Simulation summary

tetragonal Zn5Ag4Mo (P4/mmm) by r2SCAN → calculated Eg 0.00 eV
monoclinic NaIrH2F6 (C2/m) by r2SCAN → E_f -1.84 eV atom⁻¹
rhombohedral CdAgBr3 (R-3) by HSE06 → calculated Eg 3.23 eV
UHfC2 (R-3m) by r2SCAN → magnetic moment 0.00 Bohr magnetons per atom
trigonal SrNF (P-3m1) by rev-vdW-DF2 → magnetic moment 0.00 Bohr magnetons per atom
hexagonal Hg2Hf3B4 (P-6m2) by r2SCAN+rVV10 → ρ_calc 13.05 g/cc, energy above the convex hull of competing phases 18 meV/atom, energy of cohesion 5.94 eV atom⁻¹, D(EF) 0.23 per eV per atom
LuNb3H8 (Pm-3m) by PBE → magnetic moment 0.00 Bohr magnetons per atom
cubic Pd4LuCa3 (Im-3m) by r2SCAN → E_f -0.72 eV atom⁻¹